DFT results

| Compound | Theory | Remark | Result |
|---|---|---|---|
| F-43m ZnTe(110) on P-4m2 Si3Ge(112) [diamond structure (110)] | r2SCAN+rVV10 | - | ideal work of separation 1.22 J/m2; minimum distance across the interface d_min 2.35 angstrom; interface dipole potential -0.54 eV |
| AgScSe2(0001) [P-3m1]/SrWO4(112) [I4_1/a] interface | r2SCAN+rVV10 | - | ideal work of separation 0.55 J/m2; minimum distance across the interface d_min 2.25 angstrom; interface dipole potential 0.03 eV |
| Al(100) [Fm-3m]/Bi2MoO6(110) [Pca2_1] interface | r2SCAN+rVV10 | this method failed a lab check: work of separation | ideal work of separation 1.72 J/m2 |
| RuAl(110) [Pm-3m]/Lu2WO6(001) [P2/c] interface | r2SCAN+rVV10 | this method failed a lab check: work of separation | ideal work of separation 2.34 J/m2 |
| Ho(10-10) [P6_3/mmc]/ZrSi2(021) [Cmcm] interface | r2SCAN+rVV10 | - | ideal work of separation 3.36 J/m2; minimum distance across the interface d_min 2.79 angstrom; contact potential difference -1.38 eV |
| Na2Se(110) [Fm-3m]/HgCdTe2(100) [P-4m2] [zincblende (110)] interface | r2SCAN+rVV10 | - | ideal work of separation 0.77 J/m2; minimum distance across the interface d_min 2.71 angstrom; interface dipole potential -1.22 eV |
| Li2O(111) [Fm-3m]/SnO2(101) [P4_2/mnm] interface | r2SCAN+rVV10 | - | ideal work of separation 1.47 J/m2; minimum distance across the interface d_min 1.90 angstrom; interface dipole potential -1.93 eV |
| P(010) [Cmce]/BeSiN2(010) [Pna2_1] interface | r2SCAN+rVV10 | - | ideal work of separation 0.41 J/m2; minimum distance across the interface d_min 2.57 angstrom; interface dipole potential -0.75 eV |
| GeO2(100) [P4_2/mnm]/PrBr3(11-20) [P6_3/m] interface | r2SCAN+rVV10 | - | ideal work of separation 0.17 J/m2; minimum distance across the interface d_min 3.29 angstrom; interface dipole potential 0.16 eV |
| GeTe(110) [Fm-3m]/AlInN2(100) [Pmc2_1] [wurtzite (11-20)] interface | r2SCAN+rVV10 | - | ideal work of separation 1.19 J/m2; minimum distance across the interface d_min 1.84 angstrom; interface dipole potential 0.40 eV |
| MoS2(0001) [P6_3/mmc]/BaSiN2(010) [Cmce] interface | r2SCAN+rVV10 | - | ideal work of separation 0.56 J/m2; minimum distance across the interface d_min 3.35 angstrom; interface dipole potential 2.73 eV |
| SrS(100) [Fm-3m]/HfO2(111) [Fm-3m] interface | r2SCAN+rVV10 | - | ideal work of separation 0.65 J/m2; minimum distance across the interface d_min 2.52 angstrom; interface dipole potential -1.07 eV |